bare (0001) face of ruthenium, reaction [C4H9S]* + TiI4 → I* + [C4H9S]TiI3 at a full inhibitor layer of butanethiol (bound by BuSH → C4H9S* + ½ H2; 5.7 per nm²), less one molecule per cell,, 1.57 nm² surface unit cell; r2SCAN+rVV10 (remark: not checked against measurements; from a constrained structure, not a true saddle; the products lie above the transition state; the top may be a constrained point on the way into the layer); ETS − E(separated reactants): -0.34 eV